Within r²SCAN, the (110) surface of HfTiCu (P4/nmm) (10.8 Å film) is found to have a surface energy of 2.10 J/m².
Mn3FeSn2F12 (No. 5) was studied in r²SCAN, where its net moment equals 1.06 μB per atom.
In3PSb2 (No. 156) was studied in r²SCAN, where its calculated gap between filled and empty levels equals 0.000 eV.
BaIrNiSi2 (100) (No. 119) (4.0 Å thick) was studied in HSE (remark: doubtful), where its density of states within about 0.2 eV of the Fermi level equals 0.465 states/eV per atom.